First-principles data

We ran DFT (LDA) on polar orthorhombic (Pca21) ZrO2 with Zn on 3.12% of the cation sites and compensating vacancies on 1.56% of the O sites ((001) film at -2% biaxial strain, one quasi-random Zr31ZnO63 cell, uniform polarization reversal with the polar and spacer layers swapping roles) (remark: not checked against measurements) and found that its barrier height for polarization switching is 42.9 meV per formula unit, its ΔE(reversed − initial), same dopant site occupancy is 26.3 meV per formula unit and its switched charge density along c divided by two (Ps) is 57.2 μC/cm².
When 2H-MoSe₂:Sb (P63/mmc, [Sb] = 6.7×10²⁰ cm⁻³, 2.08% of Se sites) (layered bulk, periodic dopants (q = 0), undoped r2SCAN+rVV10 cell, w/o SOC) is calculated with LAK on r2SCAN+rVV10 geometries (remark: the same calculation in HSE06 missed its lab check), the hole optical mass from rigid-band filling of the pure host to the same carrier concentration is 0.992 m0 and the unscreened Drude plasma frequency of the pure host with equivalent rigid-band hole doping is 0.967 eV.
When zinc blende ZnO with Zr on 2.08% of the cation sites and compensating vacancies on 2.08% of the cation sites (stress-free, one quasi-random Zn46ZrO48 cell) is calculated with DFT-r2SCAN (remark: not checked against measurements), the a-axis lattice parameter is 4.564 angstrom.
We ran G0W0@ωB97X-D3(BJ)//ωB97X-D3(BJ) on gaseous GaClBr (name: bromochlorogallium) (remark: not checked against measurements) and found that its binding energy of occupied level 7, counted from the highest, with levels of like energy grouped is 14.8 eV, its binding energy of occupied level 8, counted from the highest, with levels of like energy grouped is 15.4 eV, its binding energy of occupied level 9, counted from the highest, with levels of like energy grouped is 23.9 eV, its binding energy of occupied level 10, counted from the highest, with levels of like energy grouped is 24.3 eV, its binding energy of occupied level 11, counted from the highest, with levels of like energy grouped is 24.8 eV and its binding energy of occupied level 12, counted from the highest, with levels of like energy grouped is 25.1 eV.
We ran HSE06+D3(BJ) on the S_O defect near the amorphous Al₂O₃/1L MoS₂ interface (site in the amorphous Al₂O₃ film, 6.6 Å off interface 1, CN = 3 (Al)) (remark: one site in one model) and found that its net magnetic moment (spin only) in charge state 0 is 0.00 μ_B, its length of the shortest bond formed by the S atom, with Al, charge state 0 is 2.177 angstrom and its IAO atomic charge of S for the defect in charge state 0 is -0.35 e.
When Ag on the Si site at the (011) twin boundary in MnP-type NiSi (solute swapped for a Si atom 0.9 Å from the plane of the boundary, one per 0.66 nm² of boundary area) is calculated with DFT-r2SCAN (remark: not checked against measurements), the segregation energy relative to a substitutional site in bulk NiSi (negative = favorable segregation) is 0.07 eV.
When a RuAl/Hf₀.₅Zr₀.₅O₂/RuAl capacitor (polar Pca2_1 (001) film, (110) electrodes, short-circuited) (10 cation planes in the ordered alloy film, lattice mismatch taken up by straining the CsCl-type RuAl, sharp-interface monodomain model, polarization relative to the cubic fluorite parent) is calculated with HSE06 band edges on the r2SCAN+rVV10 line-up (remark: this method missed its lab check), the electron Schottky barrier height with polarization pointing away from the interface is 2.07 eV, the electron SBH at the interface on the head side of the polarization vector is 2.11 eV, the hole barrier height for polarization directed away from the interface is 3.70 eV and the depth of the valence-band maximum below the electrode Fermi level (P toward the interface) is 3.66 eV.
When the gas-phase reaction Mo(MeCp)(CO)(NO) + SiH(OSiH3)3 → MoH(Si(OSiH3)3)(MeCp)(CO)(NO) (second reactant: a molecular model of a hydride; surface modeled: silica) is calculated with PW6B95-D3(BJ)//ωB97X-D3(BJ) (remark: not checked against measurements; the bond is only partly broken in the product), the ΔH_rxn at 298 K is -162.4 kJ mol⁻¹.